Formula; Symmetry; Functional; Result
Bi2MnSe4; C2/m; r²SCAN+rVV10; "mean atoms-in-molecules (AIM) charge on Bi 1.14 e; mean atoms-in-molecules (AIM) charge on Mn 1.18 e; mean atoms-in-molecules (AIM) charge on Se -0.86 e"
Bi4I; C2/m; r²SCAN+rVV10; "mean atoms-in-molecules (AIM) charge on Bi 0.13 e; mean atoms-in-molecules (AIM) charge on I -0.50 e"
tetragonal CaNi2P4; I4/mmm; r2SCAN; "mean atoms-in-molecules (AIM) charge on Ca 1.48 e; mean atoms-in-molecules (AIM) charge on Ni 0.03 e; mean atoms-in-molecules (AIM) charge on P -0.38 e"
TlCoCl4; P-1; r²SCAN+U+rVV10; "mean atoms-in-molecules (AIM) charge on Tl 0.81 e; mean atoms-in-molecules (AIM) charge on Co 1.39 e; mean atoms-in-molecules (AIM) charge on Cl -0.55 e"
monoclinic La3Zn2Al4; C2/m; r2SCAN; "mean atoms-in-molecules (AIM) charge on La 1.32 e; mean atoms-in-molecules (AIM) charge on Zn -1.08 e; mean atoms-in-molecules (AIM) charge on Al -0.45 e"
hexagonal Ca2NiCuP2; P-6m2; r2SCAN; "mean atoms-in-molecules (AIM) charge on Ca 1.42 e; mean atoms-in-molecules (AIM) charge on Ni -0.30 e; mean atoms-in-molecules (AIM) charge on Cu -0.09 e; mean atoms-in-molecules (AIM) charge on P -1.23 e"
orthorhombic NaPbClF2; Cmcm; r2SCAN; "mean atoms-in-molecules (AIM) charge on Na 0.91 e; mean atoms-in-molecules (AIM) charge on Pb 1.51 e; mean atoms-in-molecules (AIM) charge on Cl -0.79 e; mean atoms-in-molecules (AIM) charge on F -0.81 e"
tetragonal Ca2Rh3IrGa4; P-4m2; r2SCAN; "mean atoms-in-molecules (AIM) charge on Ca 1.45 e; mean atoms-in-molecules (AIM) charge on Rh -1.00 e; mean atoms-in-molecules (AIM) charge on Ir -1.16 e; mean atoms-in-molecules (AIM) charge on Ga 0.32 e"
Au2Al; Cmc21; r2SCAN; "mean atoms-in-molecules (AIM) charge on Au -0.97 e; mean atoms-in-molecules (AIM) charge on Al 1.94 e"
orthorhombic Sc2PdAgGa4; Amm2; r2SCAN; "mean atoms-in-molecules (AIM) charge on Sc 1.55 e; mean atoms-in-molecules (AIM) charge on Pd -1.18 e; mean atoms-in-molecules (AIM) charge on Ag -0.93 e; mean atoms-in-molecules (AIM) charge on Ga -0.25 e"
tetragonal Mg2Rh5CuSi2; P4/mbm; r2SCAN; "mean atoms-in-molecules (AIM) charge on Mg 1.64 e; mean atoms-in-molecules (AIM) charge on Rh -1.09 e; mean atoms-in-molecules (AIM) charge on Cu 0.06 e; mean atoms-in-molecules (AIM) charge on Si 1.06 e"
NaFe2I8; C2/m; r²SCAN+U+rVV10; "mean atoms-in-molecules (AIM) charge on Na 0.86 e; mean atoms-in-molecules (AIM) charge on Fe 1.13 e; mean atoms-in-molecules (AIM) charge on I -0.39 e"